[PBE0-D3(BJ) on r2SCAN+rVV10 geometries] a-Si3N4, one He atom, at the minimum-energy site of one simulation cell, centre 2.7 Å from the closest atom of the guest-free glass, closest contact He···N = 2.71 Å (remark: not checked against measurements; a learned potential made the glass): E_sol (vs. free gas, < 0 if bound) = 0.06 eV
[PBE0-D3(BJ) on r2SCAN+rVV10 geometries] a-Si:H with 10 at.% H (H12Si108 model), one CO molecule, at the minimum-energy site of one simulation cell, centre 2.63 Å from the closest atom of the guest-free glass, closest contact O···H = 2.65 Å (remark: not checked against measurements; a learned potential made the glass; for the intact gas, which may also react with the glass): E_sol (vs. free gas, < 0 if bound) = -0.36 eV
[PBEsol on rescaled r2SCAN geometries] ruthenium aluminide in Pm-3m, C at a vacancy trap on the Al sublattice, C coordinated by 4 Ru and 1 Al, vacancy formation energy included, C from CH4 releasing H2, removed Al referenced to elemental Al (remark: not checked against measurements): dissolution energy neglecting zero-point vibrations = 5.14 eV, energy of solution corrected for zero-point vibrations using r2SCAN frequencies = 4.59 eV
[PBEsol on r2SCAN geometries] an extra Ta atom in amorphous Ti42Si8N50, relaxed from the largest voids, mean over sites (remark: not checked against measurements; a learned potential made the glass): dissolution energy relative to bulk Ta = -0.75 eV
[optB86b-vdW on r2SCAN geometries] Ti2N in P42/mnm, Al on N's site, rich limits set by the pure elements or spontaneous vacancies, ignoring other compounds (remark: not checked against measurements): Al impurity formation energy in the Ti-rich limit, referenced to bulk Al = 3.39 eV, Al impurity formation energy in the N-rich limit, referenced to bulk Al = 7.74 eV
[r2SCAN+rVV10] amorphous SiO2 of low density, one triplet O2 molecule, at one cell's lowest site, centred 3.15 Å from the nearest atom of the undisturbed glass, closest contact O to O 3.11 Å (remark: not checked against measurements; the glass is a bond-switching model; the search can miss sites where the gas takes an electron or reacts): E_sol (vs. free gas, < 0 if bound) = -0.29 eV, ZPE correction to E_sol = 0.02 eV
[r2SCAN+rVV10 on r2SCAN geometries] single interstitial Mo atom in a-SiOCN:H with 11% H, q = +2 e, Fermi level in mid-gap, arithmetic mean over the global-minimum sites of the cells (remark: not checked against measurements; the glass is a bond-switching model; the glass settled further in some cells): dissolution energy relative to bulk Mo = 5.16 eV, solution energy relative to an isolated Mo atom = -0.83 eV
[PBEsol on r2SCAN geometries] an extra Ru atom in amorphous Y2Si2O7, charge 0, mean over cells' lowest sites (remark: not checked against measurements; a learned potential made the glass): dissolution energy relative to bulk Ru = 3.86 eV, solution energy relative to an isolated Ru atom = -3.91 eV
[r²SCAN] iridium in Fm-3m, H(i) center, H absorbed from H2 gas into its preferred site, coordinated to 6 Ir: dissolution energy neglecting zero-point vibrations = 1.06 eV, ZPE-corrected solution energy = 1.01 eV
[RPBE on rescaled r2SCAN geometries] titanium disilicide in Fddd, F at a vacancy trap on the Si sublattice, F coordinated by 2 Ti and 1 Si, vacancy formation energy included, F from HF releasing H2, removed Si referenced to elemental Si (remark: not checked against measurements): dissolution energy neglecting zero-point vibrations = 2.49 eV, energy of solution corrected for zero-point vibrations using r2SCAN frequencies = 2.42 eV
[r²SCAN] W2C in P-31m, Ag on W's site (remark: not checked against measurements): heat of solution of silver (references: bulk Ag and bulk W) = 2.43 eV
[rev-vdW-DF2 on r2SCAN+rVV10 geometries] non-crystalline silicon oxycarbide containing 9 atom % C but no H (simulation cell Si42C10O64), one CO2 molecule, at the minimum-energy site of one simulation cell, centre 2.91 Å from the closest atom of the guest-free glass, closest contact C···O = 2.93 Å (remark: not checked against measurements; the glass is a bond-switching model; for the intact gas, which may also react with the glass): E_sol (vs. free gas, < 0 if bound) = -0.47 eV
[r²SCAN] IrAl in Pm-3m, O at a vacancy trap on the Ir sublattice, O coordinated by 4 Al and 1 Ir, vacancy formation energy included, O from H2O releasing H2, removed Ir referenced to elemental Ir (remark: not checked against measurements; the real crystal is probably full of vacancies, unlike this ideal one): dissolution energy neglecting zero-point vibrations = 1.43 eV, ZPE-corrected solution energy = 1.20 eV
[PBEsol on r2SCAN geometries] dimolybdenum nitride in I41/amd, Co(N) center, chemical-potential range limited by precipitation of the pure elements or by vacancies forming spontaneously, without other compounds as competing phases (remark: not checked against measurements; the host's order may not be its lowest; the perfect host can distort, which makes this less sure): Co impurity formation energy in the Mo-rich limit, referenced to bulk Co = 3.63 eV, Co impurity formation energy in the N-rich limit, referenced to bulk Co = 4.22 eV
[RPBE on rescaled r2SCAN geometries] diniobium nitride in P-31m, H at a vacancy trap on the N sublattice, energetically preferred N site, H adjacent to 6 Nb, includes forming the vacancy, H2 gas as the hydrogen source, removed atom going to pure nitrogen (remark: not checked against measurements): dissolution energy neglecting zero-point vibrations = 2.48 eV, energy of solution corrected for zero-point vibrations using r2SCAN frequencies = 2.50 eV
[r²SCAN] rhodium aluminide in Pm-3m, H at a vacancy trap on the Rh sublattice, H adjacent to 1 Rh and 4 Al, including the cost of creating the Rh vacancy, relative to gas-phase H2 and pure rhodium (remark: not checked against measurements): dissolution energy neglecting zero-point vibrations = 2.51 eV, ZPE-corrected solution energy = 2.57 eV
[PBEsol on r2SCAN geometries] copper dialuminide in I4/mcm, Si(Cu) center, chemical-potential range limited by precipitation of the pure elements or by vacancies forming spontaneously, without other compounds as competing phases (remark: not checked against measurements): Si impurity formation energy in the Cu-rich limit, referenced to bulk Si = 0.70 eV, Si impurity formation energy in the Al-rich limit, referenced to bulk Si = 0.18 eV
[r²SCAN] WC in P-6m2, interstitial Mo (remark: not checked against measurements): dissolution energy of Mo, referenced to bulk Mo = 11.41 eV
[optB86b-vdW on r2SCAN geometries] Nb4N3 in I4/mmm, Cu(N) center, most stable of the symmetry-inequivalent sites, chemical-potential limits from the pure elements or the onset of spontaneous vacancies, other compounds neglected (remark: not checked against measurements): Cu impurity formation energy in the Nb-rich limit, referenced to bulk Cu = 3.12 eV, Cu impurity formation energy in the N-rich limit, referenced to bulk Cu = 5.81 eV
[PBEsol on r2SCAN geometries] Ti2CN in I41/amd, Co(i) center, alloy with an ordered atomic arrangement (remark: not checked against measurements): dissolution energy of Co, referenced to bulk Co = 5.33 eV
[r2SCAN on r2SCAN+rVV10 geometries] a-HfO2, one H2 molecule, at the minimum-energy site of one simulation cell, centre 2.18 Å from the closest atom of the guest-free glass, closest contact H···O = 1.97 Å (remark: not checked against measurements; a learned potential made the glass; for the intact gas, which may also react with the glass): E_sol (vs. free gas, < 0 if bound) = 0.24 eV
[r²SCAN] tungsten mononitride in Pm-3m, Mn(W) center, chemical-potential range limited by precipitation of the pure elements or by vacancies forming spontaneously, without other compounds as competing phases (remark: not checked against measurements): Mn impurity formation energy in the W-rich limit, referenced to bulk Mn = 0.92 eV, Mn impurity formation energy in the N-rich limit, referenced to bulk Mn = -0.04 eV
[RPBE on r2SCAN geometries] NiAl in Pm-3m, Si on Al's site (remark: not checked against measurements): heat of solution of silicon (references: bulk Si and bulk Al) = 0.37 eV
[PBEsol on r2SCAN geometries] TiN in Fm-3m, Au on N's site, rich limits set by the pure elements or spontaneous vacancies, ignoring other compounds (remark: not checked against measurements): Au impurity formation energy in the Ti-rich limit, referenced to bulk Au = 5.42 eV, Au impurity formation energy in the N-rich limit, referenced to bulk Au = 7.96 eV
[RPBE on rescaled r2SCAN geometries] trinickel silicide in Pm-3m, B at a vacancy trap on the Si sublattice, 12-fold Ni-coordinated B, relative to the defect-free host, chemical potentials of α-rhombohedral B and pure Si (remark: not checked against measurements): dissolution energy neglecting zero-point vibrations = 2.36 eV
[r2SCAN+rVV10] porous organosilicate glass (SiCOH) with two methyl groups to three Si (modelled as Si27C18O45H54), one Xe atom, at one cell's lowest site, centred 2.48 Å from the nearest atom of the undisturbed glass, closest contact Xe to H 3.18 Å (remark: not checked against measurements; the glass is a bond-switching model): E_sol (vs. free gas, < 0 if bound) = -0.26 eV, ZPE correction to E_sol = 0.01 eV
[PBEsol on rescaled r2SCAN geometries] TiAl3 in I4/mmm, C trapped at a vacancy of Ti, C next to 4 Al and 1 Ti, including the vacancy's formation, C taken from CH4 with release of H2, removed Ti referred to the pure element (remark: not checked against measurements; a site further from the vacancy may bind it more): dissolution energy neglecting zero-point vibrations = 4.78 eV, energy of solution corrected for zero-point vibrations using r2SCAN frequencies = 4.23 eV
[r²SCAN] molybdenum disilicide in I4/mmm, W(Mo) center (remark: not checked against measurements; may not be converged with the cell's size): heat of solution of tungsten (references: bulk W and bulk Mo) = 0.47 eV
[PBEsol on r2SCAN geometries] an extra Bi atom in amorphous SiO2, charge +3, Fermi level at mid-gap, mean over cells' lowest sites (remark: not checked against measurements; a learned potential made the glass): dissolution energy relative to bulk Bi = 6.52 eV, solution energy relative to an isolated Bi atom = 3.61 eV
[r²SCAN] titanium carbide in Fm-3m, Ag(i) center (remark: not checked against measurements; it pushes an atom of C off its site): dissolution energy of Ag, referenced to bulk Ag = 7.85 eV
[r2SCAN+rVV10 on r2SCAN geometries] extra Zn atom in organosilicate glass (SiCOH), CH2 bridge fraction 25%, q = +2 e, Fermi level in mid-gap, arithmetic mean over the global-minimum sites of the cells (remark: not checked against measurements; the glass is a bond-switching model): dissolution energy relative to bulk Zn = 3.90 eV, solution energy relative to an isolated Zn atom = 2.22 eV
[DD-PBE0 on r2SCAN geometries] an extra In atom in amorphous SiOₓ with x = 1.5, charge +1, Fermi level at mid-gap, mean over cells' lowest sites (remark: not checked against measurements; the glass is a bond-switching model): solution energy relative to an isolated In atom = -1.09 eV